bare Si(001) slab with the (2×1) reconstruction, band of the antisymmetric Si-H stretch of SiH2 bonded to Si (mixed with the Si-H stretch of SiH2 bonded to Ge and Si; one mode per cell) at the reacting site after the step Si2H6(g) → Si2H5* + H* (at the two atoms of one dimer (bare Si and bare Ge)), 2.4 nm² cell by rev-vdW-DF2 (remark: the product may have lower forms) → harmonic vibrational wavenumber ν̃ 2147 cm⁻¹
a-SiO2 (4.1 OH/nm²), band of the O-H stretch of hydrogen-bonded OH bonded to Si (the lower in wavenumber of 2 such; one mode per cell) at the reacting site after the step O-SiHCl2* + H2O → O-SiHCl(OH)* + HCl (earlier: SiHCl3 binds at O-H and loses Cl as HCl), 1.5 nm² cell by r2SCAN+rVV10 (remark: such values missed their lab check in r2SCAN+rVV10; one small patch, and a learned potential made the glass; the product may have lower forms) → harmonic vibrational wavenumber ν̃ 3212 cm⁻¹, harmonic freq. (deuterated, H → D) 2345 cm⁻¹